Crystal & Symmetry & System & Theory & Remark & Mean density of states in a window of roughly ±0.4 eV centred on E$_F$ [states/eV per atom] \\
\hline
corundum-type Ti2O3 & R-3c & Au substituting for Ti, 6.25% Au & PBEsol & doubtful: the average over energy may be far from the value at the Fermi level itself, and can even change the other way & 0.517 \\